Computed values

HSE06 on r²SCAN geometries predicts that a Ga atom (bonded to 4 O; 2.91 Å from the defect) at an O vacancy (charge +2; the missing O was bonded to 2 In and 1 Ga; nearest metals In at 2.4 Å, In at 2.5 Å, Ga at 2.9 Å, Ga at 3.0 Å and Zn at 3.1 Å) in amorphous InGaZnO4 of low density (5.53 g/cm³) (remark: such values missed their lab check; a learned potential made the glass) has a quadrupole coupling C_Q of ⁷¹Ga of 14.8 MHz.